Calculated properties

With PBEsol, we obtain for SrW$_{2}$O$_{6}$ (P$\bar{3}$1m) a theoretical band gap of 0.0 eV.
Calculations on Sn$_{2}$H$_{6}$Cl$_{5}$SeTa (Cmc2$_{1}$) with rVV10 yield a theoretical band gap of 2.1 eV.
With HSE06, we obtain for cubic CaSiO3 perovskite (Pm-3m) (-3% uniaxial strain along [001]) a theoretical band gap of 6.0 eV.
Calculations on LaGa$_{2}$ (P6/mmm) with GW (G₀W₀@PBEsol) yield a theoretical band gap of 0.0 eV. Measurements on LaGa2 (P6/mmm) find a band gap of 0 eV (a metal, no gap).